Relaxed structures from a DFT study of interstitial O near the interface of orthorhombic Hf0.5Zr0.5O2(100) on amorphous SiO2

They can include metastable forms and reference structures, such as a clean host or a free molecule. Learned potentials proposed many of the starting structures, and made any amorphous part.

A periodic cell (Hf25O175Si37Zr25, charge -1, net moment 1 μB), relaxed in r2SCAN:
262
Lattice="11.3069 0 0 0.0483 11.343 0 0 0 25.8547" pbc="T T T"
O 9.684 7.978 0.014
O 11.188 10.25 0.022
O 6.726 1.058 0.153
O 2.882 5.998 0.151
O 4.945 7.638 0.228
O 9.306 1.871 0.273
O 0.354 6.78 0.31
O 7.263 8.829 0.256
O 4.875 4.114 0.388
O 2.443 10.909 0.369
Zr 2.408 1.832 0.961
Zr 9.115 4.113 0.95
Hf 1.104 4.981 0.976
Hf 3.553 9.295 1.077
Zr 11.289 8.597 1.201
Zr 4.645 5.83 1.308
Zr 6.829 10.687 1.28
Hf 10.46 0.599 1.436
Hf 5.899 2.775 1.353
Hf 8.225 7.382 1.41
O 8.793 10.727 1.729
O 4.241 1.59 1.774
O 10.921 3.676 1.821
O 6.601 6.174 1.851
O 1.862 8.431 1.87
O 7.681 3.308 2.416
O 2.025 3.393 2.442
O 5.317 10.068 2.412
O 0.936 1.075 2.456
O 3.173 5.572 2.639
O 8.899 5.594 2.584
O 9.908 7.912 2.568
O 6.465 1.012 2.728
O 4.158 7.899 2.66
O 11.033 10.228 2.678
O 0.689 6.111 2.927
O 5.279 4.031 2.989
O 7.48 8.656 2.966
O 3.009 10.71 3.017
O 9.778 1.609 3.087
Zr 4.595 0.498 3.63
Zr 0.258 2.846 3.627
Zr 2.417 7.33 3.633
Zr 7.075 5.096 3.672
Zr 9.265 9.684 3.731
Hf 7.933 1.802 4.004
Hf 3.424 4.072 4.014
Hf 10.3 6.281 4.04
Hf 5.65 8.581 3.978
Hf 1.255 10.881 3.986
O 3.492 1.976 4.456
O 10.337 4.215 4.514
O 5.828 6.521 4.452
O 1.241 8.807 4.484
O 8.053 11.075 4.499
O 0.498 1.281 5.04
O 7.286 3.53 5.048
O 5.055 10.332 5.048
O 2.776 5.814 5.103
O 9.566 8.082 5.065
O 1.69 3.557 5.227
O 8.495 5.778 5.237
O 6.162 1.287 5.326
O 3.937 8.082 5.254
O 10.701 10.389 5.251
O 9.153 1.967 5.694
O 4.665 4.232 5.71
O 0.224 6.552 5.691
O 6.942 8.79 5.693
O 2.467 11.08 5.714
Zr 2.317 1.803 6.304
Zr 4.582 6.348 6.288
Zr 0.065 8.649 6.287
Zr 6.842 10.892 6.295
Zr 9.142 3.993 6.361
Hf 10.365 0.626 6.62
Hf 1.394 5.171 6.65
Hf 8.122 7.385 6.599
Hf 3.642 9.679 6.635
Hf 5.832 2.873 6.672
O 11.019 4.073 7.117
O 6.43 6.143 7.06
O 1.932 8.544 7.112
O 8.665 10.781 7.142
O 4.142 1.699 7.216
O 0.813 1.154 7.605
O 7.564 3.471 7.701
O 3.166 5.664 7.693
O 9.9 7.966 7.662
O 5.4 10.237 7.71
O 11.042 10.243 7.801
O 2.022 3.399 7.927
O 8.812 5.66 7.858
O 4.3 7.984 7.851
O 6.557 1.157 7.99
O 9.739 2.123 8.174
O 0.757 6.271 8.348
O 7.482 8.279 8.345
O 5.224 3.941 8.434
O 3.046 10.801 8.38
Zr 0.188 2.946 8.914
Zr 6.944 5.255 8.913
Zr 2.522 7.426 8.888
Zr 9.127 9.743 8.94
Zr 4.773 0.592 9.025
Hf 1.183 10.821 9.145
Hf 10.203 6.462 9.193
Hf 7.96 2.011 9.316
Hf 5.701 8.724 9.319
Hf 3.435 4.026 9.364
O 1.225 8.747 9.638
O 8.966 0.328 9.699
O 5.655 6.581 9.68
O 10.335 4.4 9.837
O 7.217 10.236 9.79
O 3.526 1.947 9.985
O 0.519 1.235 10.097
O 2.725 5.808 10.264
O 9.528 8.177 10.297
O 7.274 3.741 10.429
O 8.412 5.989 10.426
O 10.795 10.282 10.382
O 3.873 8.169 10.52
O 4.815 10.479 10.506
O 6.256 1.406 10.617
O 1.601 3.539 10.635
O 11.309 6.575 11.027
O 4.645 4.268 11.08
O 2.152 10.871 11.132
O 9.143 2.292 11.207
O 6.736 8.746 11.169
Hf 10.042 0.456 11.541
Zr 2.149 1.56 11.508
Zr 9.059 4.299 11.509
Zr 4.47 6.403 11.456
Zr 0.167 8.67 11.48
Hf 1.238 5.281 11.847
Zr 6.606 10.921 11.75
Hf 8.275 7.523 11.91
Hf 5.925 3.052 12.118
O 6.395 6.306 12.206
Hf 3.403 9.585 12.203
O 1.889 8.278 12.28
O 8.453 11.021 12.319
O 10.88 4.039 12.538
O 0.283 1.524 12.614
O 3.007 5.823 12.831
O 9.918 8.194 12.935
O 10.941 10.395 12.943
O 3.46 1.001 12.956
O 8.79 5.815 13.049
O 6.048 1.268 13.153
O 4.638 7.741 13.18
O 5.151 10.38 13.232
O 1.904 3.326 13.279
O 7.454 3.803 13.275
Si 0.293 2.907 13.418
O 4.554 3.44 13.61
Si 6.105 7.209 13.599
O 7.31 8.243 13.603
Si 4.748 0.524 13.832
O 0.801 5.923 13.767
Si 10.346 9.344 14.022
O 2.719 9.942 14.112
Si 7.806 5.146 14.185
Si 2.282 6.187 14.309
Si 3.169 3.571 14.387
O 6.48 6.005 14.671
O 0.326 8.803 14.825
O 11.055 2.727 14.882
Si 1.913 9.009 15.125
O 9.21 9.648 15.143
O 2.895 4.953 15.178
O 2.556 7.512 15.165
O 4.727 0.727 15.454
O 2.84 2.422 15.495
O 8.703 4.978 15.521
O 0.356 0.318 15.972
Si 11.066 1.793 16.195
Si 4.069 1.896 16.394
O 9.533 7.37 16.444
O 9.507 1.613 16.592
O 5.037 3.206 16.574
Si 9.241 8.963 16.625
Si 9.422 5.785 16.736
O 1.842 9.61 16.661
O 10.819 5.032 17.074
Si 0.584 10.511 17.127
O 0.545 2.638 17.329
O 7.486 3.097 17.339
O 7.823 9.16 17.444
O 10.493 9.687 17.389
Si 6.031 3.612 17.78
O 3.639 1.457 17.901
Si 8.697 2.191 17.859
Si 11.091 3.821 18.131
O 8.645 5.596 18.129
O 6.101 5.186 18.185
O 0.892 11.337 18.493
O 8.083 0.948 18.677
O 9.734 3.111 18.712
Si 7.101 8.928 18.906
Si 7.354 5.829 19.032
O 5.56 2.766 19.076
O 5.482 9.06 19.18
O 7.344 7.4 19.334
Si 4.244 1.872 19.364
O 0.68 4.325 19.351
O 1.287 6.904 19.69
O 7.799 9.977 19.92
Si 8.463 0.078 19.979
Si 0.337 10.959 19.963
O 4.698 0.538 20.13
O 0.576 9.381 20.07
O 10.086 11.255 20.075
O 3.299 2.674 20.427
O 7.487 5.067 20.444
Si 1.17 5.44 20.381
O 3.101 8.722 20.415
Si 1.561 8.238 20.575
Si 4.709 8.791 20.606
O 2.637 5.112 20.941
O 1.004 0.449 21.131
O 5.087 4.383 21.225
O 8.004 0.906 21.263
O 5.218 7.443 21.349
Si 3.576 3.924 21.459
Si 4.692 0.163 21.712
Si 6.593 4.625 21.714
O 0.181 5.531 21.663
O 5.087 9.94 21.69
O 1.074 7.947 22.097
O 7.225 3.261 22.278
O 3.268 0.406 22.373
Si 7.246 1.664 22.435
O 5.752 1.061 22.535
Si 1.698 0.657 22.563
Si 0.458 6.626 22.836
O 6.519 5.778 22.851
Si 5.476 7.023 22.9
O 1.408 2.142 23.143
O 3.383 3.685 23.053
O 4.094 6.673 23.64
O 10.406 6.776 23.688
O 1.225 10.925 23.667
O 8.091 1.385 23.787
O 1.627 6.205 23.849
O 6.172 8.227 23.751
Si 2.511 2.852 24.147
Si 2.835 6.94 24.665
O 3.307 1.722 24.962
O 2.673 8.472 25.15
Si 7.924 1.896 25.288
Si 10.197 6.438 25.28
Si 5.879 8.671 25.263
Si 1.136 11.089 25.26
O 1.871 3.58 25.499
O 10.694 4.796 25.529
O 7.436 3.4 25.632
O 5.207 10.098 25.639
O 0.586 1.214 25.778
O 8.644 5.889 25.814

A periodic cell (Hf25O175Si37Zr25, charge -1, net moment 1 μB), relaxed in r2SCAN:
262
Lattice="11.3069 0 0 0.0483 11.343 0 0 0 25.8547" pbc="T T T"
O 11.178 10.267 0.015
O 6.725 1.061 0.161
O 2.872 5.998 0.161
O 4.939 7.64 0.222
O 9.301 1.872 0.276
O 0.343 6.773 0.303
O 7.258 8.832 0.261
O 4.867 4.099 0.401
O 2.437 10.916 0.364
Zr 9.105 4.113 0.949
Hf 1.087 4.965 0.949
Zr 2.425 1.835 0.956
Hf 3.558 9.313 1.082
Zr 11.303 8.604 1.176
Zr 4.648 5.829 1.297
Zr 6.836 10.691 1.277
Hf 10.464 0.611 1.441
Hf 5.901 2.765 1.371
Hf 8.236 7.388 1.402
O 8.798 10.729 1.737
O 4.254 1.568 1.766
O 10.913 3.66 1.808
O 6.606 6.173 1.834
O 1.868 8.43 1.873
O 0.949 1.082 2.447
O 7.692 3.296 2.429
O 2.025 3.411 2.424
O 5.329 10.063 2.391
O 9.928 7.918 2.544
O 8.907 5.597 2.563
O 3.221 5.583 2.67
O 4.173 7.912 2.651
O 11.052 10.23 2.665
O 6.474 1.007 2.76
O 0.714 6.105 2.915
O 5.291 4.015 2.996
O 7.5 8.645 2.986
O 3.022 10.692 3
O 9.784 1.591 3.113
Zr 0.262 2.854 3.618
Zr 7.066 5.089 3.641
Zr 2.442 7.33 3.626
Zr 4.61 0.476 3.65
Zr 9.287 9.701 3.727
Hf 3.427 4.066 4.02
Hf 10.326 6.298 3.999
Hf 5.662 8.573 3.966
Hf 1.266 10.884 3.969
Hf 7.934 1.77 4.064
O 3.505 1.977 4.428
O 5.823 6.511 4.435
O 10.356 4.246 4.494
O 1.254 8.794 4.495
O 8.08 11.05 4.543
O 0.54 1.292 5.01
O 9.578 8.089 5.04
O 5.094 10.303 5.003
O 7.292 3.54 5.061
O 2.75 5.812 5.128
O 1.687 3.562 5.226
O 8.492 5.8 5.172
O 3.94 8.063 5.234
O 10.75 10.396 5.253
O 6.227 1.263 5.411
O 9.214 2.038 5.729
O 4.639 4.207 5.712
O 0.174 6.526 5.713
O 2.498 11.107 5.681
O 6.933 8.743 5.767
Zr 2.338 1.828 6.296
Zr 9.125 4.066 6.306
Zr 4.562 6.316 6.278
Zr 0.062 8.639 6.276
Zr 6.905 10.808 6.435
Hf 8.116 7.313 6.546
Hf 10.438 0.69 6.593
Hf 3.617 9.672 6.571
Hf 5.876 2.887 6.686
Hf 1.363 5.146 6.674
O 6.427 5.924 6.949
O 10.984 3.951 7.137
O 1.921 8.522 7.114
O 8.825 10.976 7.115
O 4.145 1.763 7.183
O 0.871 1.175 7.61
O 9.792 8.049 7.64
O 5.235 10.336 7.58
O 7.643 3.431 7.746
O 3.139 5.674 7.71
O 8.881 5.64 7.789
O 4.3 7.979 7.838
O 11.123 10.248 7.806
O 6.551 1.145 8.044
O 2.007 3.435 7.96
O 0.717 6.311 8.332
O 9.79 1.805 8.444
O 7.273 7.612 8.431
O 7.343 9.662 8.417
O 3.029 10.823 8.37
O 5.238 3.918 8.459
Zr 6.932 5.299 8.895
Zr 2.513 7.457 8.886
Zr 9.318 9.88 8.89
Zr 4.731 0.644 8.966
Zr 0.185 2.933 8.975
Hf 10.175 6.496 9.181
Hf 1.241 10.878 9.175
Hf 5.704 8.673 9.293
Hf 7.934 1.992 9.385
Hf 3.44 4.071 9.376
O 5.483 6.475 9.684
O 1.208 8.794 9.657
O 10.32 4.417 9.837
O 3.51 1.988 9.99
O 8.355 0.046 10.095
O 0.657 1.271 10.117
O 9.575 8.256 10.229
O 2.677 5.863 10.284
O 5.158 10.496 10.26
O 7.282 3.774 10.428
O 8.416 6.032 10.408
O 10.758 10.454 10.395
O 3.884 8.244 10.561
O 6.201 1.498 10.672
O 1.593 3.588 10.666
O 11.272 6.611 11.028
O 6.961 8.945 10.998
O 4.594 4.285 11.125
O 2.272 10.874 11.148
O 9.155 2.286 11.194
Zr 2.175 1.608 11.535
Zr 9.036 4.342 11.507
Zr 4.415 6.418 11.484
Zr 0.14 8.723 11.459
Hf 9.931 0.458 11.695
Zr 6.732 10.991 11.695
Hf 8.235 7.611 11.843
Hf 1.196 5.319 11.861
Hf 5.899 3.08 12.138
O 6.371 6.419 12.153
O 1.827 8.264 12.309
Hf 3.364 9.54 12.309
O 10.855 4.045 12.541
O 0.25 1.525 12.617
O 8.439 11.133 12.667
O 2.967 5.832 12.872
O 9.888 8.234 12.897
O 3.469 1.044 12.997
O 8.767 5.863 13.016
O 10.966 10.386 12.966
O 5.159 10.427 13.111
O 6.085 1.305 13.175
O 4.605 7.78 13.211
O 1.884 3.307 13.297
O 7.448 3.849 13.258
Si 0.268 2.91 13.42
O 4.54 3.459 13.646
Si 6.102 7.279 13.575
O 7.295 8.317 13.562
Si 4.787 0.543 13.806
O 0.756 5.906 13.801
Si 10.327 9.332 14.029
Si 7.802 5.197 14.161
O 2.705 9.899 14.184
Si 3.148 3.543 14.413
Si 2.235 6.153 14.353
O 6.473 6.059 14.627
O 0.294 8.772 14.842
O 11.027 2.721 14.883
O 2.842 4.914 15.213
O 2.514 7.473 15.219
Si 1.872 8.966 15.184
O 9.195 9.638 15.15
O 4.749 0.693 15.438
O 2.841 2.38 15.51
O 8.682 5.012 15.504
O 0.354 0.309 15.973
Si 11.061 1.785 16.194
Si 4.086 1.852 16.387
O 9.524 7.376 16.468
O 9.509 1.59 16.604
O 5.043 3.171 16.57
Si 9.215 8.966 16.635
Si 9.408 5.788 16.735
O 1.791 9.579 16.709
O 10.803 5.025 17.062
Si 0.547 10.515 17.146
O 0.544 2.639 17.319
O 7.494 3.085 17.338
O 7.79 9.158 17.44
O 10.45 9.706 17.408
Si 6.034 3.588 17.775
O 3.663 1.409 17.897
Si 8.699 2.177 17.866
Si 11.086 3.819 18.122
O 8.634 5.584 18.126
O 6.092 5.163 18.181
O 0.803 0.013 18.502
O 8.085 0.938 18.687
O 9.737 3.102 18.714
Si 7.08 8.919 18.906
Si 7.341 5.815 19.026
O 5.57 2.741 19.073
O 5.465 9.059 19.19
O 0.676 4.332 19.337
O 7.319 7.388 19.321
Si 4.254 1.847 19.36
O 1.29 6.906 19.689
O 7.79 9.96 19.92
Si 8.447 0.063 19.991
Si 0.319 10.958 19.974
O 4.708 0.524 20.144
O 0.572 9.382 20.061
O 10.069 11.24 20.118
O 3.301 2.659 20.408
O 7.484 5.064 20.443
Si 1.172 5.439 20.372
O 3.093 8.73 20.429
Si 1.555 8.24 20.576
Si 4.701 8.79 20.62
O 2.64 5.101 20.923
O 0.999 0.449 21.131
O 5.087 4.372 21.208
O 7.971 0.888 21.27
Si 3.577 3.911 21.439
O 5.205 7.437 21.357
Si 4.689 0.156 21.726
Si 6.588 4.618 21.71
O 0.189 5.525 21.659
O 5.086 9.933 21.709
O 1.063 7.947 22.096
O 7.22 3.255 22.278
O 3.26 0.399 22.374
Si 7.232 1.659 22.443
Si 1.692 0.657 22.561
O 5.737 1.062 22.558
Si 0.457 6.622 22.832
O 6.507 5.767 22.85
Si 5.47 7.016 22.906
O 3.386 3.676 23.034
O 1.404 2.143 23.135
O 4.09 6.671 23.654
O 10.401 6.767 23.677
O 1.214 10.929 23.665
O 8.085 1.385 23.791
O 6.177 8.216 23.754
O 1.623 6.207 23.851
Si 2.512 2.85 24.133
Si 2.828 6.944 24.674
O 3.307 1.721 24.951
O 2.656 8.474 25.158
Si 7.921 1.899 25.291
Si 10.189 6.438 25.27
Si 5.877 8.671 25.261
Si 1.13 11.103 25.257
O 1.874 3.584 25.479
O 10.683 4.79 25.517
O 7.431 3.402 25.636
O 5.205 10.1 25.627
O 0.588 1.229 25.777
O 8.639 5.894 25.805
O 9.683 7.984 25.851

A periodic cell (Hf25O175Si37Zr25), relaxed in r2SCAN:
262
Lattice="11.3069 0 0 0.0483 11.343 0 0 0 25.8547" pbc="T T T"
O 9.679 7.989 0.001
O 11.178 10.27 0.03
O 6.722 1.065 0.156
O 2.869 6.004 0.159
O 4.939 7.646 0.221
O 7.257 8.837 0.247
O 9.298 1.879 0.278
O 0.337 6.778 0.311
O 4.868 4.11 0.399
O 2.438 10.915 0.369
Zr 9.106 4.12 0.941
Hf 1.086 4.971 0.941
Zr 2.415 1.841 0.951
Hf 3.55 9.293 1.05
Zr 11.289 8.605 1.187
Zr 4.639 5.835 1.293
Zr 6.827 10.69 1.27
Hf 10.459 0.61 1.434
Hf 5.905 2.775 1.357
Hf 8.225 7.397 1.395
O 8.793 10.737 1.736
O 4.246 1.591 1.774
O 10.911 3.682 1.82
O 6.592 6.192 1.849
O 1.858 8.441 1.872
O 7.684 3.319 2.425
O 2.022 3.413 2.437
O 5.312 10.085 2.401
O 0.933 1.089 2.46
O 8.893 5.608 2.576
O 9.906 7.927 2.555
O 6.48 1.02 2.741
O 3.204 5.585 2.664
O 4.158 7.916 2.651
O 11.035 10.235 2.683
O 0.697 6.123 2.928
O 5.284 4.028 3
O 7.478 8.675 2.96
O 3.006 10.723 3.029
O 9.782 1.617 3.106
Zr 4.593 0.51 3.62
Zr 0.258 2.855 3.616
Zr 7.057 5.117 3.648
Zr 2.421 7.33 3.617
Zr 9.266 9.699 3.721
Hf 7.944 1.816 4.018
Hf 3.424 4.081 4.021
Hf 10.303 6.303 4.01
Hf 5.644 8.593 3.959
Hf 1.253 10.886 3.983
O 3.488 1.988 4.454
O 10.327 4.241 4.508
O 5.815 6.533 4.46
O 1.236 8.795 4.491
O 8.085 11.101 4.524
O 0.504 1.287 5.038
O 5.062 10.342 5.035
O 7.291 3.56 5.06
O 2.748 5.817 5.126
O 9.566 8.094 5.055
O 1.674 3.558 5.232
O 8.466 5.833 5.215
O 6.174 1.301 5.331
O 3.937 8.088 5.256
O 10.708 10.385 5.268
O 4.681 4.254 5.714
O 0.179 6.522 5.714
O 6.955 8.812 5.674
O 2.47 11.084 5.721
O 9.162 2.017 5.751
Zr 2.302 1.806 6.292
Zr 9.106 4.088 6.299
Zr 4.571 6.352 6.283
Zr 0.075 8.635 6.27
Zr 6.851 10.897 6.293
Hf 10.367 0.639 6.613
Hf 8.12 7.431 6.591
Hf 3.655 9.684 6.617
Hf 5.861 2.886 6.662
Hf 1.36 5.137 6.662
O 6.43 6.23 7.102
O 1.93 8.566 7.122
O 4.137 1.744 7.188
O 10.948 3.972 7.162
O 8.677 10.837 7.18
O 0.832 1.127 7.617
O 9.886 7.971 7.646
O 7.625 3.443 7.724
O 3.147 5.653 7.699
O 5.407 10.242 7.675
O 8.782 5.701 7.842
O 11.039 10.22 7.821
O 1.981 3.395 7.947
O 4.28 7.982 7.858
O 6.537 1.161 7.972
O 0.75 6.282 8.333
O 7.51 8.567 8.334
O 9.764 1.752 8.395
O 5.237 3.95 8.427
O 3.076 10.816 8.387
Zr 6.94 5.236 8.918
Zr 2.506 7.439 8.88
Zr 9.221 9.747 8.893
Zr 4.753 0.662 8.964
Zr 0.158 2.891 8.967
Hf 1.219 10.827 9.144
Hf 10.208 6.451 9.183
Hf 5.7 8.712 9.303
Hf 7.937 1.952 9.354
Hf 3.416 4.051 9.351
O 1.207 8.769 9.641
O 5.679 6.614 9.677
O 10.322 4.402 9.804
O 3.517 1.969 9.996
O 8.299 11.306 10.023
O 0.579 1.2 10.145
O 2.717 5.835 10.262
O 9.592 8.174 10.25
O 10.721 10.372 10.345
O 5.183 10.5 10.294
O 7.309 3.72 10.421
O 8.407 6.002 10.404
O 3.892 8.229 10.547
O 6.197 1.493 10.614
O 1.59 3.545 10.635
O 9.268 2.259 11.04
O 4.648 4.309 11.048
O 11.314 6.564 11.017
O 6.97 8.918 10.958
O 2.25 10.837 11.115
Zr 2.169 1.555 11.526
Zr 9.054 4.303 11.483
Zr 4.447 6.421 11.456
Zr 0.142 8.68 11.454
Hf 10.052 0.448 11.633
Zr 6.723 10.983 11.682
Hf 1.227 5.278 11.861
Hf 8.238 7.573 11.866
Hf 5.898 3.075 12.113
O 6.378 6.353 12.161
O 1.843 8.238 12.294
Hf 3.353 9.525 12.321
O 10.864 4.008 12.525
O 8.568 10.404 12.475
O 0.274 1.499 12.629
O 8.387 0.483 12.844
O 2.999 5.817 12.845
O 9.932 8.171 12.9
O 3.402 0.931 13
O 8.775 5.81 13
O 11.022 10.361 12.953
O 5.982 1.292 13.11
O 5.183 10.381 13.114
O 7.473 3.785 13.235
O 4.622 7.738 13.199
O 1.89 3.29 13.278
Si 0.277 2.892 13.429
O 4.515 3.431 13.573
Si 6.101 7.2 13.589
O 7.299 8.232 13.58
Si 4.746 0.489 13.801
O 0.79 5.867 13.785
Si 10.349 9.305 14.013
Si 7.821 5.134 14.154
O 2.722 9.863 14.192
Si 2.268 6.134 14.336
Si 3.154 3.521 14.396
O 6.473 5.969 14.623
O 0.313 8.743 14.832
O 11.04 2.702 14.887
O 9.217 9.622 15.13
O 2.88 4.896 15.19
O 2.534 7.447 15.212
Si 1.882 8.936 15.196
O 4.74 0.661 15.426
O 2.848 2.354 15.483
O 8.712 4.974 15.488
O 0.368 0.291 15.976
Si 11.067 1.764 16.203
Si 4.085 1.828 16.379
O 9.524 7.356 16.439
O 5.048 3.144 16.539
O 9.514 1.569 16.604
Si 9.223 8.948 16.62
Si 9.418 5.77 16.724
O 1.799 9.554 16.713
O 10.814 5.014 17.06
Si 0.555 10.495 17.149
O 0.548 2.625 17.323
O 7.492 3.068 17.317
O 7.796 9.146 17.42
O 10.459 9.683 17.396
Si 6.032 3.573 17.752
O 3.655 1.398 17.887
Si 8.696 2.164 17.86
Si 11.086 3.807 18.123
O 6.089 5.15 18.148
O 8.629 5.571 18.105
O 0.863 11.333 18.503
O 8.073 0.933 18.684
O 9.732 3.094 18.704
Si 7.082 8.91 18.888
Si 7.333 5.803 19.001
O 5.557 2.737 19.051
O 5.468 9.06 19.177
O 0.67 4.321 19.342
O 7.308 7.375 19.294
Si 4.244 1.843 19.351
O 1.283 6.898 19.687
O 7.8 9.944 19.903
Si 8.446 0.053 19.983
Si 0.317 10.947 19.975
O 4.7 0.524 20.14
O 0.557 9.37 20.073
O 10.07 11.247 20.099
O 3.29 2.656 20.398
O 7.472 5.052 20.419
Si 1.164 5.433 20.371
O 3.09 8.73 20.409
Si 1.555 8.233 20.571
Si 4.698 8.791 20.603
O 2.631 5.097 20.928
O 0.996 0.438 21.134
O 5.08 4.36 21.201
O 7.969 0.867 21.269
O 5.197 7.435 21.344
Si 3.569 3.905 21.431
Si 4.687 0.153 21.722
Si 6.584 4.609 21.692
O 0.179 5.523 21.659
O 5.079 9.929 21.699
O 1.083 7.937 22.098
O 7.22 3.248 22.262
O 3.26 0.399 22.379
Si 7.231 1.653 22.433
Si 1.69 0.648 22.561
O 5.736 1.057 22.555
O 6.504 5.761 22.832
Si 0.455 6.619 22.828
Si 5.466 7.01 22.888
O 3.381 3.669 23.03
O 1.398 2.131 23.146
O 4.089 6.665 23.648
O 10.402 6.777 23.679
O 6.171 8.21 23.743
O 1.215 10.921 23.671
O 8.086 1.389 23.786
O 1.613 6.195 23.857
Si 2.509 2.848 24.129
Si 2.826 6.935 24.659
O 3.306 1.728 24.963
O 2.658 8.467 25.15
Si 5.876 8.672 25.246
Si 7.92 1.901 25.283
Si 10.187 6.445 25.267
Si 1.13 11.1 25.259
O 1.868 3.584 25.481
O 10.68 4.795 25.516
O 7.429 3.405 25.637
O 5.203 10.099 25.625
O 0.586 1.226 25.783
O 8.636 5.9 25.809
